{"formula": "ordered ZnS0.5Se0.25Te0.25", "sg": "#156", "xc": "BEEF-vdW", "theoretical E_gap [eV]": 0.24}
{"formula": "InGa3Te3Se", "sg": "P3m1", "case": "+1.5% biaxial strain in the (0001) plane, other dimensions held", "xc": "DFT-LDA", "strain energy per atom [meV atom⁻¹]": 3.764, "direction-averaged in-plane stress σ_ip (positive for tension) [GPa]": 1.382}
{"formula": "AlZnTa2", "sg": "#38", "case": "ε_biax = +2% in the (001) plane", "xc": "GGA-PBEsol", "remark": "without LO-TO splitting", "highest optical phonon frequency at Γ [1/cm]": 366}
{"formula": "CdPbNa2Cl6", "sg": "#146", "case": "+0.5% axial strain in the [1-100] direction", "xc": "PBEsol+D3", "theoretical E_gap [eV]": 3.56}